Formula	Space group	System	Method	Remark	Result
trigonal Ti<sub>3</sub>Se<sub>2</sub>Te<sub>4</sub>	#156	Cl<sub>Se</sub> center (site 1 of 2), site fraction 1/8	optB88-vdW	-	density of states within about 0.4 eV of the Fermi level 0.490 states/eV per atom
rhombohedral ReSSe	#160	two-dimensional structure, 3 ML	PBE+D3(BJ)	doubtful	work function 4.18 eV
tetragonal palladium monoselenide	#131	-	PBEsol	doubtful	density of states within about 0.4 eV of the Fermi level 0.279 states/eV per atom
orthorhombic silver orthothiophosphate	#31	-	PBEsol	-	formation energy -0.20 eV per atom